DFT results

- Mn₂AsP (Pmc2₁), 1 + 1 superlattice: GGA-PBEsol DOS within ~0.4 eV of E_F 0.614 states/eV per atom, degree of spin polarisation around E_F -41.83 %, maximum site-projected spin moment 1.601 μB